- Cs<sub>2</sub>WCl<sub>6</sub> (cesium hexachlorotungstate(IV)) (I4/mmm): r2SCAN+rVV10 density 4.17 g/cm³, energy above competing phases -55 meV/atom, cohesive energy 3.76 eV/atom
- Ag<sub>5</sub>BiSe<sub>4</sub> (P2/c): r2SCAN+D4 formation energy -0.17 eV/atom
- AgAsRb<sub>2</sub>S<sub>4</sub> (P-1): GW (G0W0 from HSE06) calculated band gap 3.56 eV
- CrMnTe<sub>2</sub> (Pmma): PBE net magnetic moment 0.00 μB/atom
- BBiMoO<sub>6</sub> (P2<sub>1</sub>): r2SCAN+rVV10 volume 12.6 Å³/atom
- Ni2ZnGa (Fm-3m): r2SCAN bulk modulus 175 GPa
- W7Ir11Zn2 (Pmm2): PBE energy above competing phases 40 meV/atom
- Cu<sub>2</sub>Li<sub>5</sub>O<sub>8</sub> (Pm): PBE density 3.04 g/cm³, energy above competing phases 62 meV/atom, cohesive energy 3.80 eV/atom, states at Fermi level 0.23 per eV per atom
- MnV2O6 (C2): r2SCAN density 2.04 g/cm³, energy above competing phases 76 meV/atom, cohesive energy 5.68 eV/atom
- Rb<sub>2</sub>S<sub>5</sub>Tl<sub>8</sub> (C2/m): HSE06 calculated least direct gap 1.52 eV
- Cr2ReOsB2 (Fmm2): r2SCAN volume 10.7 Å³/atom
- MnHfN2 (P4/mmm): r2SCAN density 9.96 g/cm³, energy above competing phases 19 meV/atom, cohesive energy 6.11 eV/atom, states at Fermi level 0.25 per eV per atom